ilmenite-type NaNbO3 in R-3, (10-11) surface, 13.4 Å film by DFT (r2SCAN) -> IP 6.84 eV
Bi3SbTe6, sheet by PBE0@PBE -> IP 5.74 eV
(110) cubic boron nitride surface, film 6.4 angstroms in thickness by WC -> IP 6.67 eV
(100) Ga2AlAs3 surface in Imm2, no. 44, film 10.2 angstroms in thickness by RPBE -> IP 4.99 eV
(100) t-hafnia surface, film 3.6 angstroms in thickness by vdW-DF-cx -> IP 6.09 eV
(110) MgHfN2 surface in I-42d, no. 122, film 8.6 angstroms in thickness by HSE06@PBE -> IP 4.71 eV
(001) monoclinic nickel tungstate surface, film 7.3 angstroms in thickness by HSEsol (remark: not the ground state) -> IP 7.87 eV
(0001) β-silicon nitride surface, film 4.4 angstroms in thickness by PW91 -> IP 5.88 eV
ZnSnI4Br2, two-dimensional crystal by DFT (PBE) -> IP 6.29 eV
(11-20) PbSiC2 surface in R3m, no. 160, film 3.4 angstroms in thickness by DFT (PBE) -> IP 4.85 eV
(11-20) InAl2P3 surface in P3m1, no. 156, film 8.0 angstroms in thickness by PBE0@PBE -> IP 6.37 eV
(001) SrMgO2 surface in Pnma, no. 62, film 17.1 angstroms in thickness by DFT (PBE) -> IP 5.55 eV
LiZnSb in P63mc, (11-20) surface, 6.5 Å film by DFT (PBE) -> IP 4.35 eV
(0001) GaAlO3 surface in R-3, no. 148, film 17.9 angstroms in thickness by DFT (r2SCAN) -> IP 6.88 eV
alpha-cristobalite SiO2 in P41212, (001) surface, 8.8 Å film by DFT (PBE) -> IP 8.05 eV [observed: SiO2 (amorphous): ionisation energy = 9.4 eV]
Sc2SeTe2, sheet by DFT (PBEsol) (remark: doubtful) -> IP 5.33 eV